## O3* → O2* + O* on acac-precovered Ir(111) (1.9 acac/nm²), 1.61 nm² cell, acac: acetylacetonate
rev-vdW-DF2 results
remark: this method missed its lab check on clean surfaces' barriers; no saddle was found on the path
maximum energy along the proposed reaction path, relative to the gas-phase reactant: -2.86 eV

## reaction AlH3(N(CH3)3)* → AlH3* + N(CH3)3* on Rh(111) precovered with 2.5 Me-amd per nm², 1.57 nm² cell, Me-amd: N,N'-dimethylacetamidinate
rev-vdW-DF2 results
remark: this method missed its lab check on clean surfaces' barriers; no saddle, and the path may rise further
maximum energy along the proposed reaction path, relative to the gas-phase reactant: -2.05 eV